Calculated properties

Formula & Space group & Case & lab value & Method & Remark & Result \\
\hline
MoOCl$_{4}$ on the Co(0001) surface covered by one monolayer of H occupying fcc threefold hollows & - & molecular adsorption, coverage 1.19 nm⁻² & - & rev-vdW-DF2 & not checked against measurements & energy of adsorption, negative when adsorption is favorable -0.81 eV \\
gas-phase reaction cyclo[CH(CH2CH3)CH2CH2CH2CH2CH2] → cyclo[C(CH2CH3)CH2CH2CH2CH2CH] + H2 & - & - & - & optB88-vdW//ωB97M-V & the same calculation in ωB97M-V missed its lab check on main-group barriers & ΔH‡(298 K), single step 405.0 kJ/mol \\
a-SiO$_{2}$ with a surface OH coverage of 4.1 per nm² & - & reaction O-H* + Ru(tmm)(CO)3 → O-Ru(CO)3(tmm·H)* (Ru(tmm)(CO)3 = tricarbonyl(trimethylenemethane)ruthenium) at a full inhibitor layer of CF3COOH (bound by CF3COOH + OH* → C2O2F3* + H2O; 3.4 per nm²), less one molecule per cell,, 1.45 nm² periodic slab model & - & HSE06-D3(BJ)//r²SCAN+rVV10 & not checked against measurements; from a constrained structure, not a true saddle; one patch of a glass that a learned potential made; the slab has a lower form & transition-state energy relative to the separated reactants 0.80 eV; barrier height measured from the adsorbed state 1.39 eV; transition-state energy difference between the inhibited and uninhibited surfaces (inhibited − uninhibited, each at its best site) 0.68 eV \\
RuCp2 adsorbed on Al-terminated RuAl(100) precovered with 22.3 Ru per nm² & - & periodic surface cell of 1.61 square nanometres & - & r²SCAN+rVV10//rev-vdW-DF2 & the same calculation in rev-vdW-DF2 missed its lab check on clean surfaces; may include the slab's own magnetism; it may split as it lands; the search may have missed a lower arrangement of the layer; it binds differently on the clean surface & ΔE$_{ads}$ relative to the clean surface (positive = weaker adsorption) -5.25 eV \\
In-doped wurtzite AlN with In on 25% of cation sites & - & 0 GPa, one Al$_{36}$In$_{12}$N$_{48}$ quasirandom supercell, spatially uniform +P to −P switching through P6_3/mmc & - & HSE06 on r²SCAN+rVV10 geometries & - & theoretical E$_{gap}$ (at the transition state) 3.02 eV \\
4H-SiC & P63mc & F on C's site next to P on Si's site, 4H polytype, charge 0, C1 symmetry, atom: the defect's P, with 3 C as neighbours & - & r2SCAN & - & Einstein frequency along the stiffest axis (all other atoms fixed) 472 cm-1; Einstein wavenumber along the intermediate principal axis (all other atoms fixed) 423 cm-1; Einstein-oscillator wavenumber ν̃_E for one atom vibrating along its axis of smallest force constant in an otherwise rigid lattice 362 cm-1 \\
InGaZnO$_{4}$ in the amorphous state & - & O atom (neighbours Zn at 1.90 Å (which has 3 O), Zn at 2.00 Å (4 O), In at 2.17 Å (5 O); 2.03 Å from the defect) at an O vacancy (charge +2; the missing O was bonded to 1 In and 3 Zn; nearest metals Zn at 2.2 Å, In at 2.2 Å, Zn at 2.4 Å, Zn at 2.5 Å and Zn at 3.3 Å), broadened by 1 eV, energy scale aligned to the experimental peak of ZnO & - & r²SCAN with half a core hole & such values missed their lab check; a learned potential made the glass & onset energy of the oxygen K-edge NEXAFS spectrum at the 0.25 Mb level 531.45 eV; E$_{centroid}$ (O K-edge XAS, 528–548 eV) 538.09 eV; O K-edge XANES peak energy (peak 1 of 2) 533.7 eV; O K-edge photoabsorption peak location (no. 2 of 2) 537.4 eV \\
amorphous InGaZnO_x (In/Ga/Zn molar ratio 10/1/1) & - & In atom (with a share of the trapped electrons; neighbours O at 2.11, 2.11, 2.14 and 2.33 Å; nearest metal In at 3.01 Å; 2.08 Å from the defect) at an O vacancy (charge 0; the missing O was bonded to 4 In; nearest metals In at 1.9 Å, In at 2.1 Å, In at 2.3 Å, In at 2.3 Å and In at 3.4 Å) & - & LAK on r²SCAN geometries & such values missed their lab check, which had only other elements; a learned potential made the glass & ¹¹⁵In NQCC (C_Q) 198 MHz; EFG asymmetry parameter η 0.29 \\
monoclinic HfO2 & P21/c & interstitial C, net spin 0 μB at charge +4 and 1 μB at charge +3, in a metastable form at charge +3 & - & r2SCAN & one charge is never the lowest (negative U); the host also self-traps holes; from an extrapolated curve; such barriers missed their lab check, and real ones can be far lower & non-radiative hole-capture barrier by Marcus theory, starting from charge state +3 1.86 eV \\
amorphous In-Ga-Zn oxide (In:Ga:Zn = 2:1:3) & - & H atom (neighbours Zn at 1.69 Å (which has 3 O), In at 2.10 Å (4 O); nearest O at 2.75 and 2.83 Å) at an O vacancy holding one H (charge 0; as H on metal; the missing O was bonded to 2 In, 1 Ga and 1 Zn; nearest metals Zn at 2.1 Å, In at 2.2 Å, In at 2.2 Å, Ga at 2.2 Å and Zn at 3.4 Å) & - & r2SCAN & a learned potential made the glass; this form is never the stable one in HSE06 & spin-up minus spin-down s-electron count in the atomic PAW sphere 0.034 electrons \\
In-Ga-O in the amorphous phase (In:Ga at. ratio 3:1) & - & O atom (bonded to 2 In and 1 Ga; 3.64 Å from the defect) at interstitial H (charge -1; as H on metal; nearest metals In at 1.9 Å, In at 2.0 Å, In at 3.2 Å, In at 3.4 Å and In at 3.5 Å) & - & r2SCAN & not checked against measurements; a learned potential made the glass; usually not the lowest form at this charge; without the cell's charged background, about 0.2 eV higher per unit of positive charge; with the core hole its sign may differ & initial-state O 1s core-level binding energy shift relative to the O average in the defect-free film 0.04 eV; O 1s binding energy shift in the initial-state approximation, relative to the same atom without the defect -0.17 eV \\
cubic BN & #216 & N-site Sn at the (111) ISF, charge state -1 & - & HSE06 on r²SCAN geometries & not checked against measurements & dopant segregation energy at the site closest to the fault plane, taken from the side of the polar fault with the lower dopant energy, negative values meaning segregation is favored -0.410 eV \\
fcc Au & - & substitutional gallium impurity (Ga$_{\mathrm{Au}}$) & - & PBEsol & this method missed its lab check & relaxation volume -1.0 Å3; dE_f/dε for biaxial strain in the (111) plane, tension positive 7 meV/%; formation energy change per unit tensile strain under [100] uniaxial stress 1 meV/% \\
In-Zn-O in the amorphous phase (In:Zn at. ratio 1:5) & - & In atom (bonded to 5 O; 3.56 Å from the defect) at an O vacancy holding two H (charge +2; as one H on metal and a hydroxyl; the missing O was bonded to 3 In; nearest metals In at 2.1 Å, In at 2.2 Å, In at 2.9 Å, Zn at 3.5 Å and In at 3.6 Å) & - & HSE06 on r²SCAN geometries & such values missed their lab check, which had only other elements; a learned potential made the glass; the sign means little, as η is near 1 & ¹¹⁵In NQCC (C_Q) -163 MHz \\
cubic diamond (C) & - & substitutional calcium impurity (Ca$_{\mathrm{C}}$) & - & DD-RSH-CAM & - & distance between Ca and its nearest neighbor C in the +2 charge state 1.94 Å; distance of the Ca atom from the lattice site, charge +2 0.20 Å; distance between Ca and its nearest neighbor C in the +1 charge state 1.82 Å; distance of the Ca atom from the lattice site, charge +1 0.54 Å; distance between Ca and its nearest neighbor C in the 0 charge state 1.82 Å; distance of the Ca atom from the lattice site, charge 0 0.50 Å \\
a-Al$_{2}$O$_{3}$ with a surface OH coverage of 7.2 per nm² & - & Mo(CO)6 adsorbed on a full inhibitor layer of ethanethiol (bound by EtSH + OH* → C2H5S* + H2O; 4.5 per nm²), 1.11 nm² periodic slab model & - & r²SCAN+rVV10 & not checked against measurements; one patch of a glass that a learned potential made; the slab has a lower form & E$_{ads}$ of the molecule (negative = bound) -0.48 eV \\
Mo(110)-(2×1)-O (θ = 1/2, 3-fold hollow sites) & - & C atom (bonded to O and Ru, and to 3 Mo of the surface) of intact adsorbed tricarbonyl(1,3-cyclohexadiene)ruthenium, 0.89 nm⁻² coverage & - & RPBE ΔSCF on r²SCAN+rVV10 geometries & its lab check passed, but had no case like this; at best metastable, as a reacted form is lower & C 1s binding energy (referenced to the Fermi level, calibrated to one measured line) 284.78 eV \\
aqueous species SnF$_{5}$(OH)²⁻ & - & octahedral, spin multiplicity 1 & - & ωB97M-V/SMD//B3LYP-D4 with no outer waters & - & IAO charge on Sn 2.10 e; IAO charge per coordinated F (avg.) -0.70 e; intrinsic atomic orbital (IAO) charge of the hydroxo ligand -0.60 e; partial charge on the most positive H atom from intrinsic atomic orbital analysis 0.387 e \\
gaseous Se(NMe2)(OH) & - & name: (dimethylamido)(hydroxo)selenium & - & ωB97X-D3(BJ) & - & d(Se–N) 1.791 Å; d(Se–O) 1.815 Å; N–Se–O angle 103 degrees \\
reaction Ti(C6H6)* → Ti(cyclo[CCHCHCHCHCH])* + H* on Al-terminated γ-TiAl(110) & - & - & - & RPBE//rev-vdW-DF2 & may include the slab's own magnetism & energy barrier for the surface reaction from the adsorbed initial state 1.97 eV \\
monoclinic CuF$_{2}$ & - & - & formation enthalpy = -1.83 eV/atom (298 K) & r²SCAN+rVV10//rev-vdW-DF2 & not checked against measurements; open d shells are described poorly without a U & E$_{form}$ -1.87 eV per atom \\
In-Ga-O in the amorphous phase (In:Ga at. ratio 1:2) & - & O atom (bonded to 1 In and 2 Ga; 3.25 Å from the defect) at an O vacancy (charge +2; the missing O was bonded to 1 In and 2 Ga; nearest metals Ga at 1.7 Å, Ga at 1.9 Å, In at 2.2 Å, In at 3.2 Å and Ga at 3.5 Å) & - & LAK on r²SCAN geometries & such values missed their lab check; a learned potential made the glass & ¹⁷O C_Q 5.85 MHz \\
H_i in a-In-Ga-Zn-O (In:Ga:Zn = 4:1:1) & - & total charge -1, hydroxyl O with neighbours Zn (1.99 Å) and In (2.09 Å), 1.64 Å between H and the next O & - & r2SCAN & a learned potential made the glass; this method's wavenumbers just missed their lab check & harmonic O-H stretching frequency 2959 cm-1; O–H bond length 1.002 Å; Bader charge on H 0.63 e \\
Zr(OiPr)4 adsorbed on bare Cu(111) & - & molecular adsorption, coverage 0.67 nm⁻² & - & r²SCAN+rVV10 & - & Bader net charge on the adsorbed molecule or its fragments -0.06 e; ΔΦ$_{ads}$ -1.32 eV \\
clean Al(111) surface & - & surface Al atom (bonded to 9 Al, and to O of the adsorbate; 0.2 Å above the adsorbate-free surface's top heavy atom; one of 3 alike) beside intact adsorbed O3, 0.91 nm⁻² coverage & - & r²SCAN+rVV10 & at best metastable, as a reacted form is lower & shortest Al–Al bond length 2.75 Å; longest Al–Al bond 2.99 Å; surface–adsorbate Al–O bond length 1.83 Å \\
Mo-for-Ti substitution in amorphous TiSi & - & site average & - & PBEsol on r²SCAN geometries & not checked against measurements; a learned potential made the glass & substitution energy relative to bulk Mo and bulk Ti 0.78 eV \\
the reaction cyclo[CH(SiCl3)CHCHCHCH]* → (Cp)* + SiCl3* on Si-terminated tetragonal MoSi2(112) & - & - & - & optB88-vdW//rev-vdW-DF2 & not checked against measurements; the surface itself rearranges & ΔE of reaction with adsorbates at infinite separation -0.11 eV \\
interstitial F in amorphous In-Ga-Zn oxide (In:Ga:Zn = 1:1:4) & - & at a site where it rests at charge -1 as a fluoride ion, with F bonded to Zn at 2.02 Å, Zn at 2.07 Å, In at 2.23 Å, Fermi level at the conduction band minimum, against ½F2 & - & HSE06 & a learned potential made the glass; not checked against measurements; one site in one model & energy required to form the defect in charge state -1 -3.16 eV \\
gas-phase dissociation InEt2(hmds) → InEt(hmds) + C2H5 & - & hmds: bis(trimethylsilyl)amido & - & r²SCAN-D4//ωB97X-D3(BJ) & not checked against measurements & dissociation energy at 0 K 2.13 eV \\
Al–Sc co-doped polar o-phase Hf$_{0.5}$Zr$_{0.5}$O$_{2}$ (Pca2_1) with Al on 3.12% and Sc on 3.12% of cation sites, compensated by vacancies on 1.56% of O sites & - & stress-free, Hf$_{15}$Zr$_{15}$AlScO$_{63}$ SQS supercell, one configuration & - & LDA & - & mean static relative permittivity at constant strain 23.0; static dielectric constant for E ∥ a (long axis), clamped cell 19.5; ε$_{b}$ at fixed strain (static) 24.7; static relative permittivity ε$_{r}$ along the polar c-axis at constant strain 24.8 \\
the reaction 1/2 [RuF5]2(g) + 5/2 H2(g) → Ru(s) + 5 HF(g) & - & - & - & optB88-vdW//rev-vdW-DF2 & this method missed its lab check, putting depositions too far uphill & electronic energy of reaction -3.06 eV; Gibbs reaction energy at 200 °C, all gases at 1 bar each -4.29 eV; Gibbs reaction energy at 300 °C, all gases at 1 bar each -4.60 eV; Gibbs reaction energy at 400 °C, all gases at 1 bar each -4.91 eV \\
tetragonal (P42/nmc) Hf$_{0.5}$Zr$_{0.5}$O$_{2}$ co-doped with La on 3.12% and Ga on 3.12% of the cation sites, with compensating vacancies on 1.56% of the O sites & - & stress-free, Hf$_{15}$Zr$_{15}$LaGaO$_{63}$ SQS supercell, one configuration & - & HSE06 on r²SCAN+rVV10 geometries & not checked against measurements & theoretical E$_{gap}$ (counting any defect levels) 5.72 eV \\